Calculated properties

formula  case  method  remark  result
the reaction Ru(C6H6)(tmm)* → Ru(cyclo[CCHCHCHCHCH])(tmm)* + H* on Ru(0001) precovered with 7.5 CO per nm²  1.59 nm² cell, tmm: trimethylenemethane  harmonic transition-state theory on rev-vdW-DF2  this method missed its lab check on clean surfaces' barriers; any barrier to entering the layer is left out; may be too fast, as any rise to the separated fragments isn't counted  log10 of the reactive uptake coefficient at 300 °C, excluding site blocking by the layer 0.0
CH₃OH* dissociation to CH₂OH* + H* on CH₂CHCH₂/Rh(211) with 2.8 CH₂CHCH₂ species/nm²  periodic surface cell of 1.07 square nanometres  harmonic transition-state theory on r²SCAN+rVV10//rev-vdW-DF2  the same calculation in rev-vdW-DF2 missed its lab check on clean surfaces' barriers; any barrier to entering the layer is left out; the slab's lower magnetic state isn't used  log10 of the reactive uptake coefficient at 300 °C, excluding site blocking by the layer -2.4
splitting of Al(CH₃)₃* into Al(CH₃)₂* and CH₃* on the (321) face of molybdenum with preadsorbed aluminum at 5.4 × 10¹⁴ cm⁻²  periodic surface cell of 1.11 square nanometres  harmonic transition-state theory on rev-vdW-DF2  this method missed its lab check on clean surfaces' barriers; the barrier may be too low, as DFT didn't follow the whole path; may be too fast, as any rise to the separated fragments isn't counted  log₁₀ of the surface reaction probability per collision from the gas phase at 300 °C 0.0
BH₃* dissociation to BH₂* + H* on B/Ir(211) with 3.7 B atoms/nm²  periodic surface cell of 1.09 square nanometres  harmonic transition-state theory on optB88-vdW//rev-vdW-DF2  the same calculation in rev-vdW-DF2 missed its lab check on clean surfaces' barriers; no saddle was found on the path  log₁₀ of the surface reaction probability per collision from the gas phase at 300 °C 0.0